First-principles data

Crystal  Space group  Case  Functional  Remark  Substitution energy E$_{sub}$ [eV]
HgAsP  R3m  Sb substituting for P (SbP), 1 in 16  rev-vdW-DF2  doubtful: it includes the strain energy of another functional's geometry  0.41
InYBa$_{2}$Se$_{5}$  P2$_{1}$  Te substituting for Se (TeSe) (next to 1 Y), 1 in 20  r²SCAN+D3(BJ)-ATM  doubtful: it includes the strain energy of another functional's geometry  0.89
Ag$_{3}$Pt  Pm$\bar{3}$m  Cd substituting for Ag (CdAg), 1 in 24  DFT-PBEsol  -  -0.78
Sc$_{2}$Se$_{3}$  C2/c  Y substituting for Sc (YSc) (site 1 of 2), 1 in 12  r²SCAN+rVV10  doubtful: it includes the strain energy of another functional's geometry  -0.44
A15 W  -  substitutional In (InW) (12-fold site), 1 in 32  r²SCAN+SOC  doubtful: it includes the strain energy of another functional's geometry  1.82
MnPtNi2N  P4/mmm  Cd substituting for Mn, 1 in 8  DFT-PBEsol  doubtful: it relaxed to a cell whose proportions differ from the given one's by over 8%  1.83
CsTlIn2I4  #10  barium on the cesium site, site fraction 1/4  DFT-PBEsol  -  -0.16
Sc$_{5}$Ge$_{3}$  P6$_{3}$/mcm  Ta substituting for Ge (TaGe), 1 in 12  r²SCAN+D3(BJ)  -  4.28